Simulation summary

ZnCoAsCl in #8 was studied in PBE+D3(BJ) (remark: not the ground state), where its average distance from the Co site to its 4 nearest neighbors equals 2.365 angstrom.